DFT results

Tl3InPu2Te6 (C2/m); r2SCAN+rVV10; mean Bader basin volume V_Bader of Tl 32.3 Å³; mean Bader basin volume V_Bader of In 20.4 Å³; mean Bader basin volume V_Bader of Pu 23.6 Å³; mean Bader basin volume V_Bader of Te 41.9 Å³
Al₃IrNi₂Sc₃ (P6̄2m, No. 189); DFT-r2SCAN; E_form -0.72 eV/atom